compound; space group; case; functional; refractive index at 589 nm, if that lies below the direct gap with spin-orbit coupling; birefringence at 589 nm, if that lies below the direct gap with spin-orbit coupling
sillenite Bi12TiO20; -; gap: HSE06, wavelength: 589, thickness: 500; r2SCAN with spin-orbit coupling, by independent particles and with the shift to HSE06's gap, at 589 nm; 2.50; 0.000
Lu2TeS2; Immm, #71; gap: HSE06, wavelength: 589, thickness: 500; r2SCAN with spin-orbit coupling, by independent particles and with the shift to HSE06's gap, at 589 nm; 2.81; 0.429